DFT results

ωB97X-D3(BJ) gives gaseous BiO⁻ (triplet, anion of: bismuth monoxide) an internuclear separation R(Bi–O) of 1.956 angstrom.